zinc-blende InP (F-43m), Sr atom occupying an In lattice site by DFT-HSE06 (remark: a charge may not be stable; not checked against measurements) => zero-phonon line for electron capture in charge state 0 1.19 eV, E_rel (e⁻ capture at q = 0) 0.37 eV, average vibrational quantum for electron capture by a centre of charge 0 19 meV, lower limit on the Huang–Rhys factor for electron capture by a center of charge 0 19.7, classical energy barrier to non-radiative electron capture by the defect in charge state 0 0.46 eV, PL band maximum ħω_max for radiative capture of a CBM electron in charge state 0 0.82 eV
a-HfO2 slab with 6.7 surface OH per nm², reaction O-H* + HfCp(NMe2)3 → O-Hf(C5H5)(NMe2)2* + HNMe2 (HfCp(NMe2)3 = (cyclopentadienyl)tris(dimethylamido)hafnium) at a full inhibitor layer of benzenethiol (bound by PhSH + OH* → C6H5S* + H2O; 4.2 per nm²), surface cell area 1.19 nm², p = 10 Pa by transition-state theory on rev-vdW-DF2//r2SCAN+rVV10 (remark: not checked against measurements; a higher saddle may lie on the way; a surface atom is drawn up, over an unknown barrier; an unconfirmed saddle; one patch of a glass that a learned potential made; the separated products may be too high; with estimated vibrations) => log10(r_net / s⁻¹) per site at 150 °C, competing reactions neglected -38.9, log10(r_net / s⁻¹) per site at 250 °C, competing reactions neglected -32.8, log10(r_net / s⁻¹) per site at 350 °C, competing reactions neglected -28.7